First-principles data

At the DFT-PBEsol level, Cs2AlF5 [P4/mmm] shows an electron effective mass of 0.61 m_e.

At the DFT-r2SCAN level, a Fe_Ir center in Ca2RuIrSn4 [Amm2] (1 out of 4) shows a lattice constant a of 7.571 Å, a lattice constant b of 4.303 Å, a lattice constant c of 10.97 Å, a mean distance from the doped site to its 9 nearest neighbours of 2.902 Å and a change in volume per atom of 0.115 %.